Computed values

compound, symmetry, system, method, depth of the dopant acceptor level from the nearest band edge [eV]
LiMg₁₅Al₂Te₁₈, #2, Na atom occupying a Mg lattice site, "derived from HSE06, and from the study of a defect (r2SCAN, against HSE06's band edges)", 1.37
AlSbI₄Br₂, #2, Be atom occupying an Al lattice site, "derived from HSE06, and from the study of a defect (r2SCAN+rVV10, against HSE06's band edges, with one trapped carrier's self-interaction removed)", 1.15
SrLa₂O₄, #227, Ca atom occupying a La lattice site, "derived from HSE06, and from the study of a defect (r2SCAN, against HSE06's band edges, with one trapped carrier's self-interaction removed)", 0.99
Cs₂CuNbTe₄, #70, Sb atom occupying a Te lattice site, "derived from HSE06, and from the study of a defect (r2SCAN, against HSE06's band edges, with one trapped carrier's self-interaction removed)", 0.65
K₂CuNbOTe₃, #14, Sb atom occupying a Te lattice site, "derived from HSE06, and from the study of a defect (r2SCAN, against HSE06's band edges, with one trapped carrier's self-interaction removed)", 0.83
CdSiN₂, #33, B atom occupying a Si lattice site, "derived from HSE06, and from the study of a defect (r2SCAN, against HSE06's band edges)", 0.85
Sr₂Bi₂O₂S₃, #12, Na atom occupying a Sr lattice site, derived from HSE06 and from a hydrogen-like model (on r2SCAN's band mass), 0.01
YAl7N8, Pmc21, Be on Al's site, "derived from HSE06, and from the study of a defect (r2SCAN, against HSE06's band edges)", 1.47
InSbO₄, #109, Zn atom occupying an In lattice site, "derived from HSE06, and from the study of a defect (r2SCAN+rVV10, against HSE06's band edges)", 1.08
Ta₂O₅, #12, Zr atom occupying a Ta lattice site, "derived from HSE06, and from the study of a defect (r2SCAN, against HSE06's band edges, with one trapped carrier's self-interaction removed)", 0.77
ScRhO3, R32, Mg on Sc's site, derived from HSE06 and from a hydrogen-like model (on r2SCAN's band mass), 0.13
SrB5C2N2H3, Pc, Be on B's site, "derived from HSE06, and from the study of a defect (r2SCAN, against HSE06's band edges)", 1.11
CsLuSi4Te10, I-4, B on Si's site, "derived from HSE06, and from the study of a defect (r2SCAN, against HSE06's band edges)", 0.85
CsSbSe₂, #14, Sn atom occupying a Sb lattice site, "derived from HSE06, and from the study of a defect (r2SCAN, against HSE06's band edges, with one trapped carrier's self-interaction removed)", 0.90
RbSc(CO3)2, R-3, B on C's site, "derived from HSE06, and from the study of a defect (r2SCAN, against HSE06's band edges, with one trapped carrier's self-interaction removed)", 1.87
KSr2Y2Ge2O8(AsO4), I41/acd, Ga on Ge's site, "derived from HSE06, and from the study of a defect (r2SCAN, against HSE06's band edges, with one trapped carrier's self-interaction removed)", 1.86
CsRbTlAlS₄, #5, Be atom occupying an Al lattice site, "derived from HSE06, and from the study of a defect (r2SCAN, against HSE06's band edges)", 1.45
K₂S, #62, P atom occupying a S lattice site, "derived from HSE06, and from the study of a defect (r2SCAN+rVV10, against HSE06's band edges)", 1.31
CsAlAs₂Se₅, #1, Ge atom occupying an As lattice site, "derived from HSE06, and from the study of a defect (r2SCAN, against HSE06's band edges, with one trapped carrier's self-interaction removed)", 1.06
Ra₂MgH₂S₂, #139, K atom occupying a Ra lattice site, "derived from HSE06, and from the study of a defect (r2SCAN, against HSE06's band edges)", 1.76
LaYTiO₅, #62, Al atom occupying a Ti lattice site, "derived from HSE06, and from the study of a defect (r2SCAN, against HSE06's band edges)", 1.15
AgAlGe₂S₄, #14, Ga atom occupying a Ge lattice site, "derived from HSE06, and from the study of a defect (r2SCAN+rVV10, against HSE06's band edges)", 1.25
B₂CS, #122, Be atom occupying a B lattice site, derived from HSE06 and from a hydrogen-like model (on r2SCAN's band mass), 0.07
CuGaTeS, Cc, P on S's site, derived from HSE06 and from a hydrogen-like model (on r2SCAN's band mass), 0.04